Simulation summary

At the CCSD(T)//ωB97X-D3(BJ) level, the gas-phase reaction e + BH₃(PH₃) → BH₂(PH₃) + H⁺ + 2e (remark: not checked against measurements) shows a thermochemical threshold energy at 0 K of 17.51 eV.
According to CCSD(T)//ωB97X-D3(BJ), the electron-induced dipolar dissociation of gaseous IrOBr₄ into O⁻ and IrBr₄⁺ (remark: not checked against measurements; some of this molecule's thresholds have a large triples correction) has a thermochemical threshold energy at 0 K of 10.48 eV.
At the ωB97M-V//ωB97X-D3(BJ) level, the gas-phase dissociative electron attachment e⁻ + Se(NMe2)(OH) → Se(OH)⁻ + NMe2 (remark: not checked against measurements) shows a thermochemical threshold energy at 0 K of 0.50 eV.
According to PBE0-D3(BJ)//ωB97X-D3(BJ), the gas-phase dissociative ionization e⁻ + SiH2(NMe2)2 → SiH2(NMe2)⁺ + NMe2 + 2 e⁻ (remark: not checked against measurements) has a thermochemical threshold energy at 0 K of 10.12 eV.
According to r2SCAN-D4//ωB97X-D3(BJ), dissociative electron capture by gaseous ZrF₃Cl to give ZrF₂Cl⁻ and atomic fluorine (remark: not checked against measurements) has a thermochemical threshold energy at 0 K of 5.71 eV.
According to B2GP-PLYP-D3(BJ)//ωB97X-D3(BJ), dissociative electron attachment to gas-phase SbCl₄ yielding Cl⁻ and SbCl₃ (remark: not checked against measurements) has a thermochemical threshold energy at 0 K of -2.65 eV.
At the PBE0-D3(BJ)//ωB97X-D3(BJ) level, the gas-phase reaction e + CoCl(CO) → Co(CO) + Cl⁺ + 2e (remark: not checked against measurements) shows a thermochemical threshold energy at 0 K of 17.72 eV.
According to ωB97M-V//ωB97X-D3(BJ), the gas-phase dissociative ionization e⁻ + nacnac → CH3NCCHC(CH3)NCH3⁺ + CH3 + 2 e⁻ (parent molecule: the neutral radical of the N,N'-dimethyl-2,4-pentanediiminato ligand) (remark: not checked against measurements) has a thermochemical threshold energy at 0 K of 8.99 eV.
According to PBE0-D3(BJ)//ωB97X-D3(BJ), the electron-induced dipolar dissociation of gaseous BHBr₂ into Br⁻ and BHBr⁺ (remark: not checked against measurements) has a thermochemical threshold energy at 0 K of 8.71 eV.
According to r2SCAN-D4//ωB97X-D3(BJ), the gas-phase dissociative electron attachment e⁻ + RuCl2(CO) → RuCl2⁻ + CO (remark: not checked against measurements) has a thermochemical threshold energy at 0 K of -0.77 eV.
According to PBE0-D3(BJ)//ωB97X-D3(BJ), Br⁻ formation via the gas-phase ion-pair process BBr + e → Br⁻ + B⁺ + e (remark: not checked against measurements) has a thermochemical threshold energy at 0 K of 9.79 eV.
According to CCSD(T)//ωB97X-D3(BJ), dissociative electron capture by gaseous RuI₂(CO)₂ to give RuI(CO)₂⁻ and atomic iodine (remark: not checked against measurements) has a thermochemical threshold energy at 0 K of -0.89 eV.
At the B2GP-PLYP-D3(BJ)//ωB97X-D3(BJ) level, the gas-phase dissociative ionization e⁻ + GaMe3(OMe2) → GaMe3 + Me2O⁺ + 2 e⁻ (remark: not checked against measurements) shows a thermochemical threshold energy at 0 K of 10.39 eV.
At the PBE0-D3(BJ)//ωB97X-D3(BJ) level, dissociative electron capture by gaseous GeHCl to give GeCl⁻ and atomic hydrogen (remark: not checked against measurements) shows a thermochemical threshold energy at 0 K of 1.35 eV.
According to CCSD(T)//ωB97X-D3(BJ), dissociative electron attachment to gas-phase Si(CF₃)Cl₃ yielding Cl⁻ and Si(CF₃)Cl₂ (remark: not checked against measurements) has a thermochemical threshold energy at 0 K of 1.23 eV.
At the ωB97M-V//ωB97X-D3(BJ) level, the gas-phase dissociative ionization e⁻ + WCl5(NEtMe) → WCl4(NEtMe)⁺ + Cl + 2 e⁻ (remark: not checked against measurements) shows a thermochemical threshold energy at 0 K of 9.88 eV.
According to ωB97M-V//ωB97X-D3(BJ), dissociative electron attachment to gas-phase CH₃Br yielding Br⁻ and CH₃ (remark: not checked against measurements) has a thermochemical threshold energy at 0 K of -0.33 eV.
At the B2GP-PLYP-D3(BJ)//ωB97X-D3(BJ) level, the electron-induced dipolar dissociation of gaseous BrNO into O⁻ and NBr⁺ (remark: not checked against measurements; spin-contaminated) shows a thermochemical threshold energy at 0 K of 14.62 eV.
According to B2GP-PLYP-D3(BJ)//ωB97X-D3(BJ), the gas-phase dissociative ionization e⁻ + SnMe2(vinyl) → SnMe(vinyl) + CH3⁺ + 2 e⁻ (remark: not checked against measurements) has a thermochemical threshold energy at 0 K of 11.27 eV.
At the ωB97M-V//ωB97X-D3(BJ) level, the electron-induced dipolar dissociation of gaseous CClI into I⁻ and CCl⁺ (remark: not checked against measurements) shows a thermochemical threshold energy at 0 K of 7.69 eV.
According to r2SCAN-D4//ωB97X-D3(BJ), the gas-phase dissociative ionization e⁻ + Zn(OtBu) → Zn + OtBu⁺ (rearranged) + 2 e⁻ (remark: not checked against measurements) has a thermochemical threshold energy at 0 K of 7.31 eV.
At the ωB97M-V//ωB97X-D3(BJ) level, the gas-phase dissociative ionization e⁻ + InMe2(vinyl) → InMe2 + C2H3⁺ + 2 e⁻ (remark: not checked against measurements) shows a thermochemical threshold energy at 0 K of 11.55 eV.
According to PBE0-D3(BJ)//ωB97X-D3(BJ), the gas-phase dissociative ionization e⁻ + Ge(O)Me → GeMe + O⁺ + 2 e⁻ (remark: not checked against measurements) has a thermochemical threshold energy at 0 K of 18.39 eV.
According to PBE0-D3(BJ)//ωB97X-D3(BJ), the gas-phase electron-impact dissociative ionization e + (CF₃)₂C=CH₂ → F⁺ + CF₃C(CF₂)CH₂ + 2e (parent molecule: hexafluoroisobutene) has a thermochemical threshold energy at 0 K of 22.05 eV.
According to PBE0-D3(BJ)//ωB97X-D3(BJ), the gas-phase EI fragmentation HfOI₂ + e⁻ → [HfOI]⁺ + I + 2e⁻ (remark: not checked against measurements) has a thermochemical threshold energy at 0 K of 11.04 eV.
According to CCSD(T)//ωB97X-D3(BJ), the gas-phase reaction e + SnH₂F → SnHF + H⁺ + 2e (remark: not checked against measurements) has a thermochemical threshold energy at 0 K of 15.10 eV.
According to PBE0-D3(BJ)//ωB97X-D3(BJ), the gas-phase dissociative electron attachment e⁻ + GeCl(NMe2)2 → GeCl(NMe2) + NMe2⁻ (remark: not checked against measurements) has a thermochemical threshold energy at 0 K of 0.52 eV.
According to r2SCAN-D4//ωB97X-D3(BJ), the gas-phase dissociative electron attachment e⁻ + PdCp(allyl) → PdCp + allyl⁻ (remark: not checked against measurements; a structure keeps a stray imaginary mode) has a thermochemical threshold energy at 0 K of 2.76 eV.
According to B2GP-PLYP-D3(BJ)//ωB97X-D3(BJ), the gas-phase dissociative electron attachment e⁻ + MoO2Cl2(SMe2) → MoOCl2(SMe2) + O⁻ (remark: not checked against measurements; a ground state's spin is unsure) has a thermochemical threshold energy at 0 K of 4.48 eV.
According to CCSD(T)//ωB97X-D3(BJ), the process e⁻ + C₃F₆ → C₂F₃⁻ + CF₃ (DEA, gas phase) (parent molecule: hexafluoropropene) (remark: not checked against measurements) has a thermochemical threshold energy at 0 K of 2.34 eV.
At the r2SCAN-D4//ωB97X-D3(BJ) level, the gas-phase dissociative ionization e⁻ + SiCl2(NMe2) → SiCl2 + NMe2⁺ + 2 e⁻ (remark: not checked against measurements; a ground state's spin is unsure; the ion is taken intact, though it has a lower isomer) shows a thermochemical threshold energy at 0 K of 10.94 eV.
At the r2SCAN-D4//ωB97X-D3(BJ) level, the gas-phase ion-pair formation e⁻ + TiCl4(OH2) → TiCl4⁻ + H2O⁺ + e⁻ (remark: not checked against measurements) shows a thermochemical threshold energy at 0 K of 10.24 eV.